crystal; symmetry; system; functional; calculated minimum direct band gap [eV]
monoclinic Y2Mo4O15; No. 14; on the r2SCAN structure; LC-ωPBE; 10.38